First-principles data

Al2SrTe4 [I422], neutral Te vacancy (V_Te), 28-atom host supercell
functional: r2SCAN
mean outward shift of the defect site's first shell of neighbours: -0.267 Å
largest shift of a host atom: 0.354 Å

Zn2Hg2STe3 [Cm], neutral Te-on-Hg antisite (Te_Hg) (next to 2 S and 2 Te), 32-atom host supercell
functional: r2SCAN
mean outward shift of the defect site's first shell of neighbours: 0.047 Å
largest shift of a host atom: 0.840 Å

indium monoarsenide (InAs) [P42/mnm], neutral In vacancy (V_In), 32-atom host supercell
functional: r2SCAN
mean outward shift of the defect site's first shell of neighbours: -0.217 Å
largest shift of a host atom: 0.253 Å

GaIn2BP4 [Pm], neutral In vacancy (V_In) (site 2 of 2), 32-atom host supercell
functional: r2SCAN
mean outward shift of the defect site's first shell of neighbours: -0.522 Å
largest shift of a host atom: 1.716 Å

Sc2Ba3Sb4 [C2/m], neutral Sb vacancy (V_Sb) (3-fold site), 36-atom host supercell
functional: r2SCAN
mean outward shift of the defect site's first shell of neighbours: -0.076 Å
largest shift of a host atom: 0.261 Å

CuRhScSi2 [I-4m2], neutral Si-on-Rh antisite (Si_Rh), 25-atom host supercell
functional: r2SCAN
mean outward shift of the defect site's first shell of neighbours: 0.066 Å
largest shift of a host atom: 0.067 Å

VSe2 [P63/mmc], neutral Se vacancy (site 2 of 2), 36-atom cell
functional: r2SCAN+D3(BJ)
mean outward shift of the defect site's first shell of neighbours: 0.394 Å
largest shift of a host atom: 1.524 Å

Al2Pd5La [I4/mmm], neutral Al vacancy (V_Al), 32-atom host supercell
functional: r2SCAN
mean outward shift of the defect site's first shell of neighbours: -0.037 Å
largest shift of a host atom: 0.059 Å

Au4FBr3 [Cmm2], neutral F vacancy (V_F), 32-atom host supercell
functional: r2SCAN+D3(BJ)
mean outward shift of the defect site's first shell of neighbours: -0.222 Å
largest shift of a host atom: 0.225 Å

Rb2CaAgF6 [P4/mmm], neutral F vacancy (next to 2 Ca), 30-atom cell
functional: PBEsol
mean outward shift of the defect site's first shell of neighbours: 0.117 Å
largest shift of a host atom: 0.588 Å

HgYb [Pm-3m], neutral Yb-on-Hg antisite (Yb_Hg), 32-atom host supercell
functional: r2SCAN
mean outward shift of the defect site's first shell of neighbours: 0.159 Å
largest shift of a host atom: 0.184 Å

Ta3Ti3Si4 [C2], neutral Ti vacancy (V_Ti) (site 2 of 2), 30-atom host supercell
functional: r2SCAN
mean outward shift of the defect site's first shell of neighbours: -0.112 Å
largest shift of a host atom: 0.206 Å

TaHfS2Te2 [P3m1], neutral Hf-on-Ta antisite (Hf_Ta), 24-atom host supercell
functional: r2SCAN+D3(BJ)
mean outward shift of the defect site's first shell of neighbours: 0.040 Å
largest shift of a host atom: 0.068 Å

YCa2SrSe4 [P2/m], neutral Ca-on-Y antisite (Ca_Y), 32-atom host supercell
functional: r2SCAN
mean outward shift of the defect site's first shell of neighbours: 0.045 Å
largest shift of a host atom: 0.054 Å

Ta2NbIn2S6 [C2], neutral Ta-on-In antisite, 33-atom cell
functional: PBEsol
mean outward shift of the defect site's first shell of neighbours: -0.106 Å
largest shift of a host atom: 0.367 Å

Al2NbHf5C4 [P3m1], neutral Hf vacancy (V_Hf) (site 3 of 5), 36-atom host supercell
functional: PBEsol
mean outward shift of the defect site's first shell of neighbours: 0.104 Å
largest shift of a host atom: 0.106 Å

Ga2NAs [R3m], neutral As vacancy (V_As), 28-atom host supercell
functional: r2SCAN
mean outward shift of the defect site's first shell of neighbours: -0.206 Å
largest shift of a host atom: 0.453 Å

Sn2Si7C [R3m], neutral Sn vacancy (next to 3 C and 1 Si), 40-atom cell
functional: r2SCAN
mean outward shift of the defect site's first shell of neighbours: 0.212 Å
largest shift of a host atom: 0.345 Å

CdNa4As2 [R-3m], neutral Na vacancy (V_Na) (9-fold site), 28-atom host supercell
functional: r2SCAN
mean outward shift of the defect site's first shell of neighbours: -0.093 Å
largest shift of a host atom: 0.356 Å

SnNiRhHf [F-43m], neutral Ni-on-Sn antisite (Ni_Sn), 32-atom host supercell
functional: r2SCAN
mean outward shift of the defect site's first shell of neighbours: -0.022 Å
largest shift of a host atom: 0.096 Å

ZrSnS3Se [C2/m], neutral S-on-Sn antisite (next to 6 S), 24-atom cell
functional: r2SCAN
mean outward shift of the defect site's first shell of neighbours: -0.031 Å
largest shift of a host atom: 0.297 Å

Ti12InSn3 [Pmmm], neutral Ti vacancy (site 1 of 5), 32-atom cell
functional: r2SCAN
mean outward shift of the defect site's first shell of neighbours: 0.009 Å
largest shift of a host atom: 0.209 Å

CaLa2Pd2 [P4/mbm], neutral Ca vacancy, 30-atom cell
functional: r2SCAN
mean outward shift of the defect site's first shell of neighbours: 0.161 Å
largest shift of a host atom: 0.164 Å

ZrSSe [P2/m], neutral S vacancy (V_S), 24-atom host supercell
functional: r2SCAN+D3(BJ)
mean outward shift of the defect site's first shell of neighbours: 0.370 Å
largest shift of a host atom: 0.376 Å

La4Te2SeS [P2/m], neutral La vacancy (V_La) (next to 1 S, 2 Se and 3 Te), 32-atom host supercell
functional: r2SCAN
mean outward shift of the defect site's first shell of neighbours: -0.018 Å
largest shift of a host atom: 0.124 Å

chalcopyrite Ga0.5Al0.5As [I-42d], neutral Ga-on-Al antisite (Ga_Al), 40-atom host supercell
functional: r2SCAN
mean outward shift of the defect site's first shell of neighbours: 0.001 Å
largest shift of a host atom: 0.003 Å

In3AgAuPtY3 [P3], neutral In-on-Y antisite (In_Y), 27-atom host supercell
functional: r2SCAN
mean outward shift of the defect site's first shell of neighbours: -0.015 Å
largest shift of a host atom: 0.096 Å

Sr2Ag4In3Al [P-4m2], neutral In-on-Ag antisite (site 1 of 3), 30-atom cell
functional: r2SCAN
mean outward shift of the defect site's first shell of neighbours: 0.118 Å
largest shift of a host atom: 0.132 Å

Zn3HgCd2S6 [P3m1], neutral Cd vacancy (V_Cd) (site 1 of 2), 36-atom host supercell
functional: r2SCAN
mean outward shift of the defect site's first shell of neighbours: -0.169 Å
largest shift of a host atom: 0.229 Å

Hf2RuZn [P4/mmm], neutral Ru vacancy, 32-atom cell
functional: r2SCAN
mean outward shift of the defect site's first shell of neighbours: -0.059 Å
largest shift of a host atom: 0.060 Å

HgSn3Pb2S6 [P1], neutral S-on-Sn antisite (S_Sn) (site 1 of 3), 36-atom host supercell
functional: PBEsol
mean outward shift of the defect site's first shell of neighbours: 0.238 Å
largest shift of a host atom: 0.679 Å

In2Al5As7 [Cm], neutral Al vacancy (site 5 of 5), 42-atom cell
functional: r2SCAN
mean outward shift of the defect site's first shell of neighbours: -0.168 Å
largest shift of a host atom: 0.422 Å